Simulation summary

GGA-PBEsol gives titanium tin carbide MAX phase an electrical resistivity anisotropy ratio (max/min) of 2.28, an electrical resistivity due to phonon scattering at room temperature along the least resistive direction of 10.78 micro-ohm cm, a square-wire resistivity ρ (w = 8 nm, T = 300 K) of 20.7 micro-ohm cm, a τ_Drude(300 K) of 18.1 fs, a Drude plasma frequency ωp from PBEsol of 4.52 eV and a resistivity due to phonon scattering at 77 K, calculated with Ziman's formula of 1.30 micro-ohm cm. GGA-PBEsol predicts that Rh3Sb in Pm-3m, No. 221 has an electrical resistivity anisotropy ratio (max/min) of 1.00, an electrical resistivity due to phonon scattering at room temperature along the least resistive direction of 19.18 micro-ohm cm, a square-wire resistivity ρ (w = 8 nm, T = 300 K) of 40.0 micro-ohm cm, a τ_Drude(300 K) of 20.0 fs, a Drude plasma frequency ωp from PBEsol of 3.57 eV and a resistivity due to phonon scattering at 77 K, calculated with Ziman's formula of 2.72 micro-ohm cm.